First-principles data

ωB97M-V//ωB97X-D3(BJ) predicts that the gas-phase ligand exchange Si(CH3)3(N(CH3)2) + AlH3 → SiH(CH3)3 + AlH2(N(CH3)2) (remark: not checked against measurements) has a reaction enthalpy at 298 K of -40.4 kJ/mol, a Gibbs energy of reaction at 100 °C and 1 bar of -42.9 kJ/mol, a Gibbs energy of reaction at 200 °C and 1 bar of -44.2 kJ/mol, a Gibbs energy of reaction at 300 °C and 1 bar of -45.5 kJ/mol and a Gibbs energy of reaction at 400 °C and 1 bar of -46.9 kJ/mol.
PW6B95-D3(BJ)//ωB97X-D3(BJ) gives the gas-phase ligand exchange Ga(CH3)3 + TiCl4 → Ga(CH3)2Cl + Ti(CH3)Cl3 (remark: not checked against measurements) a reaction enthalpy at 298 K of 3.3 kJ/mol.
RPBE//PBE0-D3(BJ) gives the gas-phase reaction Al(CH3O)I2 → Al(CH3O)I + I (remark: not checked against measurements) a reaction enthalpy at 298 K of 291.2 kJ/mol.
r2SCAN-D4//PBE0-D3(BJ) gives the gas-phase reaction RuCp(dmpd) + NH3 → RuCp(NH2) + Hdmpd (dmpd: 2,4-dimethylpentadienyl) (remark: not checked against measurements) a reaction enthalpy at 298 K of 213.8 kJ/mol.
PBE0-D3(BJ) predicts that the gas-phase reaction Ru(cymene)(tmm) → Ru(tmm) + cymene (cymene: p-cymene, tmm: trimethylenemethane) (remark: not checked against measurements) has a reaction enthalpy at 298 K of 296.2 kJ/mol and a reaction entropy at 298 K and 1 bar of 200 J/(mol K).
CCSD(T)//ωB97X-D3(BJ) predicts that the gas-phase abstraction pathway from MoI4 + H to MoI3 + HI (remark: the same calculation in ωB97M-V missed its lab check on transition metals' reaction enthalpies) has a reaction enthalpy at 298 K of -75.0 kJ/mol.
PBE0-D3(BJ)//ωB97X-D3(BJ) predicts that the gas-phase reaction SiCl3(CH2CH2CH3) + Si(OCH3)(OSiH3)3 → SiCl2(OCH3)(CH2CH2CH3) + SiCl(OSiH3)3 (second reactant: a molecular model of a methoxy group; surface modeled: silica) (remark: not checked against measurements) has a reaction enthalpy at 298 K of -4.9 kJ/mol.
RPBE//PBE0-D3(BJ) predicts that the gas-phase reaction SiH3N(CH3)2 → SiHN(CH3)2 + H2 (remark: not checked against measurements) has a reaction enthalpy at 298 K of 124.8 kJ/mol.